According to DFT-PBE, NaAuB2Te4 (I422) has a mean atomic volume of 24.2 Å3/atom.

According to DFT-r2SCAN, Pt2Pd3Ge2Si3 (P3m1) (under 2.5 GPa pressure) has a mean atomic volume of 16.6 Å3/atom.

At the DFT-PBEsol level, TaTiW2 (Pmmm) shows a mean atomic volume of 16.1 Å3/atom.

At the SevenNet-0 (machine-learned potential) level, ZrVSe4 (Pc) (-3.6% biaxial strain in the (001) plane) shows a mean atomic volume of 21.1 Å3/atom.